| Formula | Method | Remark | log10 of the compensating charge density in cm⁻³ |
|---|---|---|---|
| BAs grown at 875 °C (anion share 0) with Be at a doping level of 10^19.34 cm⁻³ | HSE (25% exact exchange, 33% in cubic BN) defect energies in mass action | an upper limit | 12 |
| WSe$_2$ doped to 10^19.6 cm⁻³ with niobium, grown at 600 °C in 10^−3.5 bar of hydrogen with the anion chemical potential a fraction 0.3 of the way from the anion-poor to the anion-rich limit, and subsequently annealed at 425 °C | VASP (PBEsol with hybrid band edges) | an upper limit | 12 |
| solid solution of 15 mol% WS$_2$ in MoS$_2$, P-doped at a level of 10^17.85 cm⁻³, after growth at 650 °C with anion share 0.67 | VASP (PBEsol with hybrid band edges) | an upper limit | 12 |
| Ge with 10% Si, doped with 10^20.11 cm⁻³ Ga, grown at 800 °C | Our DFT code (r2SCAN) | an upper limit | 12 |